interstitial C near the interface of amorphous Al2O3 on amorphous InGaZn4O7, 1.8 Å into the amorphous InGaZn4O7 from interface 1, bonded to 3 O at charge +4, bonded to 1 O + 2 Zn at charge 0 by HISS (remark: one site in one model; a metastable level in HSE06; the glass itself may hold the carrier; the same calculation in HSE06 missed its lab check) -> transition level above valence band of amorphous InGaZn4O7 (+1/0) 3.31 eV
O interstitial near the amorphous HfO₂/amorphous InGaZn₄O₇ interface, distance to interface 1 = 2.4 Å, in a-HfO₂, local coordination 3 Hf + 1 O at q = +2, 4 Hf at q = -2 by r²SCAN (remark: one site in one model; one charge is only metastable; includes a wider rearrangement of the stack; the defect moves or rebonds away from this site; not converged with the cell's size; the same calculation in HSE06 missed its lab check) -> transition level above valence band of amorphous InGaZn4O7 (0/-1) 1.85 eV